Calculated properties

AlBN2 (space group Pmm2), external pressure of 4 GPa
functional: r²SCAN+rVV10
lattice parameter a: 2.738 Å
lattice parameter b: 5.802 Å
cell parameter along the c axis: 4.984 Å
ρ: 2.760 g/cm^3
mean distance to the closest neighbouring atom: 1.529 Å
shortest Al–X distance (X in the first shell): 1.720 Å

Sn3Br4I2 (space group P-3m1), +2% biaxial strain in (0001), no Poisson relaxation
functional: r²SCAN+rVV10
mean distance to the closest neighbouring atom: 3.059 Å
shortest Br–X distance (X in the first shell): 3.014 Å
longest center-to-vertex distance in the Br coordination polyhedron: 3.024 Å